We ran r2SCAN+rVV10 on a gain peak (mostly the O-H stretch of weakly hydrogen-bonded OH bonded to Si; the 3rd highest in wavenumber of 3 such) in the infrared difference spectrum (after less before, reacting groups only, field normal to the surface, 20 cm-1 line width) of the step Hf-O-H* + ZrCl4 → Hf-O-ZrCl3* + HCl (earlier: HfCl4 binds at O-H and loses Cl as HCl, then H2O replaces the grafted group's Cl with OH, releasing HCl (three times)) on α-cristobalite SiO2(101) with 4.9 single silanols per nm² (1.6 nm² cell) (remark: such values missed their lab check in r2SCAN+rVV10; the product may have lower forms) and found that its ω_harm is 3634 1/cm. We ran RPBE on C at a vacancy of Al near Al on Ru's site in Al3Ru2 in I4/mmm, #139 (remark: not checked against measurements) and found that its formation energy relative to that of interstitial C next to a vacancy of Ru is -0.34 eV. When the phosphorus-oxygen pair (P(C)–O(i)) in 4H-SiC in P6_3mc, #186 (4H polytype, charge 0, spin 1/2, on the quasi-cubic site of C, about C1 symmetry, nucleus: Si with 4 C at 1.91 to 1.93 Å, 3.18 Å from the atom with the most spin) is calculated with PBEsol on HSE06 geometries (remark: this charge is never the stable one; probably depends on the cell's size; sensitive to the k-mesh), the site spin magnetisation (Voronoi-cell integration) is 0.009 electrons. We ran r2SCAN+rVV10 on a single platinum adatom at the B-type step edge, with its triangular microfacet, on osmium (0001) (remark: this method missed its lab check on barriers) and found that its activation energy for adatom hopping on the upper terrace is 0.410 eV, its hopping activation energy along the base of the step is 0.747 eV, its E_hop for descent over the step (from the upper edge) is 0.272 eV and its additional step-edge barrier for hopping down, taken as descent saddle energy minus terrace saddle energy is -0.202 eV. When a Cl atom (in Cl3Si; bonded to Si, and to Zr of the surface; Cl-Si 2.13 Å, Cl-surface Zr 3.11 Å) of the adsorbed product of the step SiCl3* → SiCl2* + Cl* (earlier: Si2Cl6 dissociates at its bond to SiCl3; SiCl3 = trichlorosilyl) on pristine monoclinic ZrO2(-111) (coverage 0.75 per nm²) is calculated with r2SCAN ΔSCF on r2SCAN+rVV10 geometries (remark: its lab check passed, but had no case like this; the product may have lower forms), the Cl 2p3/2 core ionization energy (relative to the vacuum level of the surface with no adsorbate, calibrated using one experimental peak) is 203.77 eV. When a shorted capacitor of wurtzite Zn0.67Mg0.33O (0001) between Si-ended NiSi2(111) electrodes (8 cation planes thick, ordered alloy with zigzag chains of the rarer cation, fluorite-type NiSi2 strained to fit the film, abrupt single-domain model) is calculated with r2SCAN+rVV10 (remark: not checked against measurements; carriers spilled into the film in r2SCAN+rVV10, so barriers and fields reflect a pinned band edge, not the interface), the out-of-plane polarization at the film center normalized to the bulk value is 100 %. When an O atom (neighbours Zn at 1.88 Å (which has 4 O), In at 2.02 Å (5 O), In at 2.08 Å (6 O); 3.49 Å from the defect) at an O vacancy (charge +2; the missing O was bonded to 4 In; nearest metals In at 2.3 Å, In at 2.7 Å, In at 2.7 Å, In at 2.9 Å and In at 3.5 Å) in a-In-Zn-O (cation ratio In:Zn = 5:1) (1 eV broadening, energy scale calibrated to ZnO's measured peak) is calculated with LAK with a full core hole on r2SCAN geometries (remark: such values missed their lab check; a learned potential made the glass; includes a lasting rearrangement of the glass), the O K-edge absorption threshold (taken at a cross-section of 0.25 Mb) is 531.25 eV, the normalized first moment of the O K-edge XAS spectrum over 528–548 eV is 538.64 eV, the energy of the 1st of 5 peaks in the oxygen K-edge X-ray absorption spectrum is 533.4 eV, the O K-edge XAS peak position (peak 2 of 5) is 536.2 eV, the hν at O K-edge XAS peak 3 of 5 is 537.8 eV and the E_peak (O K-edge XAS, peak 4 of 5) is 542.6 eV. When fluorine trapped by the silicon vacancy in NiSi2 in Fm-3m, #225 (F next to 1 Si and 1 Ni, including the vacancy's formation, F taken from HF with release of H2, removed Si referred to the pure element) is calculated with DFT (r2SCAN) (remark: not checked against measurements), the E_sol (no ZPE) is 1.58 eV and the E_sol (with ZPE) is 1.52 eV. When the decomposition of SiH3N(CH3)2* to N(CH3)2* + SiH3* on CH2CHCH2-covered Ni/Si-terminated NiSi(111) at 1.7 CH2CHCH2/nm² (1.16 nm² cell) is calculated with optB88-vdW//rev-vdW-DF2 (remark: the same calculation in rev-vdW-DF2 missed its lab check on clean surfaces' barriers), the transition-state energy referenced to the vapour-phase reactant is -0.71 eV. We ran ωB97M-V/SMD//B3LYP-D4 on the intermediate on the aqueous HO2⁻ oxidation pathway for the Si-Ge bond of the SiH2(GeH3)-GeH3 cluster representing SiGe (no further explicit waters, etchant at 1 mol/L, multistep oxidation; at this point: adduct) and found that its Si-Ge Wiberg bond order (bond to the leaving group) is 0.90, its net atomic charge of the silicon centre from intrinsic atomic orbitals is 0.63 e, its q_IAO(leaving Ge) is 0.15 e and its WBI(Si–O, new bond) is 0.44. We ran r2SCAN+rVV10 on rev-vdW-DF2 geometries on an ordered monolayer of the phosphonic acid C11H25O3P (R-PO(OH)2 → RPO3H* + ½ H2, R = undecyl) on clean NiAl(110) (3.46 molecules per nm², 2 per cell) (remark: this kind of calculation missed its lab check; such changes were mostly too negative) and found that its work-function modification Δϕ due to the coating is -1.78 eV. We ran HSE06 ΔSCF on r2SCAN+rVV10 geometries on an F atom (bonded to Ga of the surface) of reacted F2 (split into F (on As) and F (on Ga)) on pristine GaAs(110) (coverage 0.74 per nm²) (remark: its lab check passed, but had no case like this; other products may be lower) and found that its F 1s core ionization energy (relative to the vacuum level of the surface with no adsorbate, calibrated using one experimental peak) is 688.04 eV. When a single Bi adatom on the Mo(211) surface is calculated with RPBE (remark: the same calculation in r2SCAN+rVV10 missed its lab check on barriers), the ΔE_hop, easy direction is 0.365 eV, the hopping diffusion barrier along the second easiest direction is 1.222 eV and the adatom–surface atom exchange barrier, Eex is 1.557 eV. When the vacancy-hydrogen pair (V(Al)–H(i)) in theta-Al2O3 (charge +1, spin 3/2, on the Al site with 4 O at a mean 1.77 Å, about Cs symmetry, nucleus: Al with 6 O at 1.84 to 1.96 Å, part of the defect, 3.49 Å from the atom with the most spin) is calculated with DD-PBE0 on HSE06 geometries (remark: the isotropic part lacks core polarization), the a_iso(²⁷Al) is -22.6 MHz and the ²⁷Al dipolar hyperfine coupling b (A∥ = a_iso + 2b) is 0.48 MHz. When F on O's site next to F on O's site in HfZrO4 in Pc (polar orthorhombic phase, Hf and Zr in alternate (001) planes, charge -1, spin 1/2, on the O site with 1 Hf and 2 Zr at a mean 2.11 Å and the O site with 1 Hf and 2 Zr at a mean 2.11 Å, about C1 symmetry, nucleus: Hf with 7 O at 2.04 to 2.26 Å, 5.79 Å from the atom with the most spin) is calculated with PBEsol on HSE06 geometries (remark: this charge is never the stable one), the site spin magnetisation (Voronoi-cell integration) is 0.008 electrons. We ran HSE06 on r2SCAN geometries on an O atom (bonded to 4 Zn; 3.57 Å from the defect) at an O vacancy (charge 0; the missing O was bonded to 1 Ga and 3 Zn; nearest metals Zn at 1.7 Å, Zn at 1.7 Å, Zn at 1.9 Å, Ga at 2.1 Å and Ga at 3.3 Å) in amorphous InGaZnO_x (In/Ga/Zn molar ratio 1/3/6) (remark: such values missed their lab check; a learned potential made the glass) and found that its ¹⁷O C_Q is -1.43 MHz. We ran DD-RSH-CAM on magnesium-site palladium (Pd(Mg)) in Al2MgO4 spinel in Fd-3m, #227 (remark: less sure for a partly filled d or f shell; the carriers may be the host's own; a charge may not be stable; the host's gap may be too wide) and found that its transition level ε(+2/+3) measured from the VBM is 0.54 eV, its transition level ε(+2/+3) measured down from the CBM is 8.69 eV, its transition level ε(+1/+2) measured from the VBM is 0.89 eV and its transition level ε(+1/+2) measured down from the CBM is 8.34 eV. We ran r2SCAN+rVV10 on a loss peak (mostly the scissor of NH2 bonded to Si) in the infrared difference spectrum (after less before, reacting groups only, field normal to the surface, 20 cm-1 line width) of the step N-H* + HfCl4 → N-HfCl3* + HCl on Si(100)-2×1 saturated with one NH2 and one H per dimer (NH2 groups aligned on one side of the row) (1.2 nm² cell) (remark: not checked against measurements; the product may have lower forms) and found that its IIR lost per cell (one line of equal height) is 17 km/mol. When the reaction Si-C + CH3OH → Si-OCH3 + H-C of one molecule with one Si-C bond in amorphous SiBCN with 8% H (modelled as Si28B24N54C8H10) (at one 1.9 Å bond picked as typical, with the attacked Si bonded to 2 N and 2 C, and the leaving C to 2 B and 2 Si at angles of 95°, 115° and 130° to the bond) is calculated with PBE0-D3(BJ) on r2SCAN+rVV10 geometries (remark: the same calculation in r2SCAN+rVV10 missed its lab check on reaction energies; the glass is a bond-switching model; other bonds change too; this glass's gap and easiest reactions may be those of defects; the attacked bond doesn't fully break), the overall reaction energy from the free gas molecule and guest-free glass to the product (negative if downhill) is 2.33 eV. When Si/C co-substituted wurtzite AlN (8.33% of cation sites Si, 8.33% of anion sites C) (stress-free, one quasi-random Al44Si4C4N44 cell, uniform polarization reversal through the layered hexagonal structure) is calculated with r2SCAN+rVV10 (remark: not checked against measurements), the polarization switching barrier is 273.3 meV per formula unit, the total energy change on polarization reversal with the dopant configuration frozen is 17.1 meV per formula unit and the spontaneous polarization Ps (half the switched charge along c) is 138.3 μC/cm². We ran DFT (r2SCAN) on interstitial antimony (Sb(i)) diffusion in Ta2N in P-31m, #162 (remark: not checked against measurements) and found that its Em in the (001) plane is 1.39 eV, its activation energy for migration in three dimensions is 2.93 eV and its formation energy of the highest transition state for Sb migration, referenced to bulk Sb is 10.42 eV. We ran rev-vdW-DF2//r2SCAN+rVV10 on a rearranged form of bare C54-TiSi2(001), after adsorbing 7.7 N per nm² (1.57 nm² cell) (remark: a rebuilt layer, which a real surface needn't reach) and found that its work function is 4.83 eV and its work-function difference, modified minus unmodified surface is 0.25 eV. When the decomposition of RhCl(CO)2* to RhCl(CO)* + CO* on CH3-covered Al/Rh-terminated RhAl(110) at 5.9 CH3/nm² (1.01 nm² cell) is calculated with harmonic transition-state theory on RPBE//rev-vdW-DF2 (remark: it may split as it lands; may be too fast, as any rise to the separated fragments isn't counted), the log10(kf/s⁻¹) at 200 °C is 8.6, the log10(kf/s⁻¹) at 300 °C is 9.3 and the log10(kf/s⁻¹) at 400 °C is 9.8. When an O atom (bonded to 3 In and 1 Zn; 3.25 Å from the defect) at an O vacancy with one H 2.6 Å away (charge -1; as H on metal; the missing O was bonded to 2 In and 1 Zn; the metals nearest to the vacant site are In at 1.5 Å, In at 1.9 Å, Zn at 3.3 Å, Zn at 3.4 Å and Zn at 3.5 Å) in low-density amorphous structure of InGaZnO4 at 5.53 grams per cubic centimetre is calculated with LAK on r2SCAN geometries (remark: such values missed their lab check; a learned potential made the glass; the structure isn't a minimum in HSE06; metals trap two of the electrons, and in HSE06 such forms are almost never as stable as charge +1), the ¹⁷O C_Q is -1.24 MHz.